First-principles data

KScIn2Br6 in R3, neutral In vacancy (site 1 of 2), 30-atom cell by DFT-PBEsol → mean outward shift of the defect site's first shell of neighbours 0.039 Å, largest shift of a host atom 0.409 Å
CrLiRb₂Br₆ (101̄0) surface in P3̄m1, 6.3 Å thick film by DFT-r2SCAN → electron affinity 3.77 eV
Ti4RuNi3 in P4/mmm, Co substituting for Ni (site 2 of 3), 1 in 12 by GAM → density of states within about 0.4 eV of the Fermi level 1.244 states/eV per atom, spin polarisation near the Fermi level 1.45 %, net spin moment of the cell 0.965 μB, largest spin moment on one atom 1.323 μB
Al₂Zn₄Ca in I4/mmm by MACE-MPA-0 (machine-learned potential) → bulk modulus 54 GPa
ZrY₅N₆ in C2/m, substitutional oxygen on the nitrogen site (ON) (site 1 of 2), 1 in every 18 substituted by DFT-r2SCAN → substitution energy -2.54 eV
NbYN₂ (1 0 0) surface in Pnma, 14.0 Å thick film by DFT-PBEsol → surface energy 2.85 J/m²
SnCo₂Fe₂Mn₂Si in P4̄m2 by HSE03 → computed band gap 0.00 eV
Zn₄PdPt₃Ca₂ in P4̄m2 by r2SCAN+D3(BJ) → density of states within about 0.4 eV of the Fermi level 0.299 states/eV per atom
HgNaSe in C2/m by DFT-PBEsol (remark: doubtful: it relaxed to a cell whose proportions differ from the given one's by over 8%) → formation energy -0.56 eV per atom
BaKSb (112̄0) surface in P6₃/mmc, 8.9 Å thick film by DFT-r2SCAN → mean distance to the nearest neighbour 3.514 Å, distance between the film's outermost nuclei 6.384 Å, shortest distance between two atoms 3.363 Å
Ga₂AlN₃ (1 0 0) surface in Cmc2₁, 14.2 Å thick film by HSE06@PBE → electron affinity 3.18 eV
MoZr₂Si₆ in C222, neutral molybdenum antisite on the silicon site (MoSi) (next to 1 Mo, 5 Si and 4 Zr), 36-atom supercell, referenced to the pure elements by DFT-HSE06 (remark: doubtful: it includes the strain energy of another functional's geometry) → formation energy 2.58 eV